At the r2SCAN meta-GGA level, a Zn atom (bonded to 4 O; 2.61 Å from the defect) at an O vacancy (charge 0; the missing O was bonded to 1 In, 1 Ga and 2 Zn; nearest metals Zn at 1.8 Å, Ga at 2.1 Å, In at 2.5 Å, Zn at 2.6 Å and Zn at 2.9 Å) in amorphous In-Ga-Zn-O (In:Ga:Zn = 1:1:2) (remark: such values missed their lab check; a learned potential made the glass) shows a QCC C_Q for Zn-67 of 40.9 MHz and a η_Q of 0.63.